{"compound": "Sb in place of one Mo atom 3.0 Å below the Mo(100) surface", "method": "rev-vdW-DF2", "Δz of Sb from the topmost clean-surface atoms (positive outward) [angstrom]": -3.05, "off-site displacement of Sb [angstrom]": 0.02, "distance from the antimony atom to its nearest molybdenum neighbor [angstrom]": 2.77, "Bader net atomic charge Q(Sb) [e]": -0.29, "maximal displacement magnitude among host atoms [angstrom]": 0.08}